First-principles data

compound, system, functional, remark, ΔE_ads (negative means binding) [eV]
GeCl4 adsorbate on a substrate-free MoS2 monolayer, "non-dissociative adsorption, θ = 0.72 nm⁻²", RPBE-D3//r2SCAN+rVV10, not checked against measurements, -0.44
Br2 adsorbed on bare α-Al2O3(0001), "coverage 0.73 per nm², intact", r2SCAN+rVV10, not checked against measurements, -0.77